Simulation summary

At the r2SCAN ΔSCF on r2SCAN+rVV10 geometries level, a surface Cu atom (bonded to 9 Cu, and to Cl of the adsorbate; level with the adsorbate-free surface's top heavy atom; one of 6 alike) beside reacted SOCl2 (split into OS (on Cu) and 2 × Cl (on Cu)) on adsorbate-free Cu(111) (coverage 1.14 per nm²) (remark: other products may be lower) shows a core-level Cu 2p3/2 binding energy (from the Fermi level, calibrated to one measured line) of 932.63 eV, a core-level Cu 2p3/2 binding-energy shift (relative to the substrate's own line) of -0.18 eV, an initial-state part of the Cu 2p3/2 shift (relative to the substrate's own line) of -0.37 eV and a final-state (screening) part of the Cu 2p3/2 shift (relative to the substrate's own line) of 0.19 eV.